First-principles data

AgAlTe2 [I-42d], temperature: 300 by Boltzmann equation in PET-MAD, on a structure that the potential relaxed and DFT didn't => isotropic average of the lattice thermal conductivity κl at 300 K from MLP-based BTE calculations 2.34 W/m·K, phonon thermal conductivity in the direction of highest conductivity at 300 K from Boltzmann transport calculations with an ML potential 2.39 W/m·K, lowest principal lattice thermal conductivity (LTC) at 300 K from a phonon BTE calculation with a machine learning potential (MLP) 2.24 W/m·K, highest-to-lowest directional ratio of lattice thermal conductivity κl at 300 K obtained by solving the BTE with a machine learning potential (MLP) 1.07, mean lattice contribution to the thermal conductivity at 300 K with all elements monoisotopic (Boltzmann equation, machine-learnt potential) 2.35 W/m·K, MLIP-BTE average phonon linewidth normalized by frequency at 300 K 1.81 %
GdVO3 [Pnma] by r2SCAN => E_f -3.3 eV per atom